clean monoclinic HfO₂(-111) surface, N atom (bonded to 2 C, and to Hf of the surface) of intact adsorbed pyridine, coverage 0.76 × 10¹⁴ cm⁻² / r²SCAN on r²SCAN+rVV10 geometries / net Bader charge of the nitrogen atom in the ground state: -1.37 e / Bader charge of N with the core hole (hole charge included): -1.22 e / Bader electrons gained by the adsorbate upon core-hole creation (overestimates the charge transfer): 0.18
SiO₂(101) (α-cristobalite, single SiOH: 4.9 nm⁻²), N atom (in C10H18HfNO; bonded to 2 C and Hf) of the adsorbed product of the step O-Hf(C5H5)(NMe2)2* + iPrOH → O-Hf(C5H5)(NMe2)(OiPr)* + HNMe2 (earlier: HfCp(NMe2)3 binds at O-H and loses NMe2 as HNMe2), coverage 0.61 × 10¹⁴ cm⁻² / r²SCAN on r²SCAN+rVV10 geometries (remark: the product may have lower forms) / net Bader charge of the nitrogen atom in the ground state: -1.28 e / Bader charge of N with the core hole (hole charge included): -1.20 e / Bader electrons gained by the adsorbate upon core-hole creation (overestimates the charge transfer): 0.10
pristine molybdenum (110) substrate, N atom (in C5H15N2Si; bonded to 2 C and Si, and to Mo of the surface) of reacted SiMe2(NMe2)2 (split into C5H15N2Si (on Mo) and CH3 (on Mo)), coverage 0.89 × 10¹⁴ cm⁻² / r²SCAN on r²SCAN+rVV10 geometries (remark: other products may be lower) / net Bader charge of the nitrogen atom in the ground state: -1.47 e / Bader charge of N with the core hole (hole charge included): -1.32 e / Bader electrons gained by the adsorbate upon core-hole creation (overestimates the charge transfer): 0.58
wurtzite AlN in #186, point defect V_Al, in the q = -3 charge state / r2SCAN meta-GGA / N Bader charge averaged over 3 atoms located 2.1 Å from the center of the defect: -2.32 e / Bader charge of one N atom 2.4 Å from the defect center: -2.35 e / Al Bader charge averaged over 3 atoms located 3.0 Å from the center of the defect: 2.39 e / Al Bader charge averaged over 9 atoms located 3.1 Å from the center of the defect: 2.40 e